1. tetragonal Nb5Pd4Au6 (space group P4_2/n, no. 86): r2SCAN formation energy -0.25 eV/atom
2. rhombohedral MgAl2Te4 (space group R-3m, no. 166): HSE06+D3 formation energy -0.62 eV/atom
3. triclinic AuGe7V16O48 (space group P1, no. 1): r²SCAN+U formation energy -2.15 eV/atom
4. cubic Sc6WN8 (space group Fm-3m, no. 225): r2SCAN formation energy -1.80 eV/atom
5. half-Heusler ScNiSb: r2SCAN formation energy -0.99 eV/atom
6. tetragonal YbRh2Ge2 (space group P4/nmm, no. 129): PBEsol formation energy -0.80 eV/atom
7. trigonal Hf2Zr2Hg2CN2 (space group P-3m1, no. 164): r2SCAN formation energy -1.18 eV/atom
8. tetragonal Th2CAs (space group I-42d, no. 122): r²SCAN+rVV10 formation energy -0.90 eV/atom
9. hexagonal Hf6Sn3C4 (space group P6_3/mmc, no. 194): PBEsol formation energy -0.83 eV/atom
10. triclinic Pa2GeO6 (space group P-1, no. 2): r2SCAN formation energy -3.19 eV/atom
11. trigonal Zr6Sn16RuTaO48 (space group P-31m, no. 162): r2SCAN formation energy -2.23 eV/atom
12. triclinic FeB3 (space group P-1, no. 2), ISPIN = 1: r2SCAN formation energy -0.09 eV/atom
13. monoclinic ZnTeO4 (space group P2_1/c, no. 14): r2SCAN formation energy -1.28 eV/atom
14. tetragonal SrPd(CN)4 (space group I4/m, no. 87): r²SCAN+rVV10 formation energy -0.07 eV/atom
15. tetragonal W2Si3 (space group I4/mmm, no. 139): r2SCAN formation energy -0.06 eV/atom
16. BiSe2 (space group C2/m): r²SCAN+rVV10 formation energy -0.35 eV/atom
17. triclinic LiAg3Mg4Zn4Al4O16 (space group P1, no. 1): r2SCAN formation energy -2.27 eV/atom
18. tetragonal La2O2Te (space group I4/mmm, no. 139): r2SCAN formation energy -3.30 eV/atom
19. orthorhombic Mg2HgTe3 (space group Cmc2_1, no. 36): r²SCAN+rVV10 formation energy -0.73 eV/atom
20. orthorhombic PdCr2O6 (space group Cmmm, no. 65): r2SCAN formation energy -1.59 eV/atom
21. Ga2Te3 (space group Pnnm): r²SCAN+rVV10 formation energy -0.33 eV/atom [expt.: Ga2Te3 (α, F-43m): formation enthalpy = -239 kJ/mol]
22. cubic MgRh2In (space group Fm-3m, no. 225): r2SCAN formation energy -0.60 eV/atom
23. NbReO6 (space group P-1): r²SCAN+rVV10 formation energy -2.11 eV/atom
24. tetragonal ZrNb4Si2Sb (space group I4/mcm, no. 140): r2SCAN formation energy -0.64 eV/atom
25. K2BaAu4 (space group Immm): r2SCAN formation energy -0.51 eV/atom
26. tetragonal SrTi3O7 (space group I-4m2, no. 119): r2SCAN formation energy -3.33 eV/atom
27. monoclinic Ba3Ge2S2 (space group P2/c, no. 13): r2SCAN formation energy -1.54 eV/atom
28. delafossite CuCoO2 (space group R-3m): r²SCAN+U formation energy -1.05 eV/atom
29. rhombohedral Ta(SeO3)F3 (space group R-3, no. 148): vdW-DF-cx formation energy -2.23 eV/atom
30. rhombohedral CoGaAs (space group R-3m, no. 166): PBEsol formation energy -0.25 eV/atom
31. hexagonal LuNi3B2 (space group P6/mmm, no. 191): r2SCAN formation energy -0.50 eV/atom
32. orthorhombic SrLaSc3RuSn2 (space group Pnma, no. 62): r2SCAN formation energy -0.54 eV/atom